DFT results

Cd2ZnTe3 (I-4m2, #119) (ε = -3% along [001], all other strain components zero) was studied in PET-OMAD-S+D3(BJ) (machine-learned potential), where its minimum optical phonon frequency ω_min at the Γ point (imaginary modes negative) equals 28.85 cm-1.
Within PET-MAD-S 1.6 (machine-learned potential), Sn3SiSe8 (C2/m, #12) is found to have a minimum optical phonon frequency ω_min at the Γ point (imaginary modes negative) of -124.5 cm-1.
Within PET-MAD-S 1.6 (machine-learned potential), Ag2CuSn (Pmm2) is found to have a minimum optical phonon frequency ω_min at the Γ point (imaginary modes negative) of 55.69 cm-1.
Within SevenNet-0 (machine-learned potential), Sr2HfTiO6 (I4/m, #87) is found to have a minimum optical phonon frequency ω_min at the Γ point (imaginary modes negative) of -52.17 cm-1.
Within PBEsol, NaSr2SiI (P4mm, #99) is found to have a minimum optical phonon frequency ω_min at the Γ point (imaginary modes negative) of 42.07 cm-1.
Ba2GaSbO6 (P4/mmm, #123) (cell parameters taken from Ba2InSbO6) was studied in SevenNet-l3i5 (machine-learned potential), where its minimum optical phonon frequency ω_min at the Γ point (imaginary modes negative) equals -83.52 cm-1.
Within r²SCAN, Rh3Si2 (P-3m1, #164) ((0001) biaxial strain, ε = -2%) is found to have a minimum optical phonon frequency ω_min at the Γ point (imaginary modes negative) of 184.4 cm-1.
Within GFN1-xTB (tight binding), hcp Ir (under 10 GPa) is found to have a minimum optical phonon frequency ω_min at the Γ point (imaginary modes negative) of 74.25 cm-1.
BaCaAg2Si2 (Pmm2) was studied in PET-MAD-S 1.6 (machine-learned potential), where its minimum optical phonon frequency ω_min at the Γ point (imaginary modes negative) equals 77.40 cm-1.
Within PET-OMat-S (machine-learned potential), FeNi4S8 (R-3m, #166) is found to have a minimum optical phonon frequency ω_min at the Γ point (imaginary modes negative) of 69.37 cm-1.
Within PBE, InAlAsSb (Pmm2, #25) (cell parameters taken from InAlPSb) is found to have a minimum optical phonon frequency ω_min at the Γ point (imaginary modes negative) of 49.62 cm-1.
rock-salt TiN (Fm-3m) (+1.5% biaxial strain in the (001) plane) was studied in MEAM (force field), where its minimum optical phonon frequency ω_min at the Γ point (imaginary modes negative) equals 433.5 cm-1.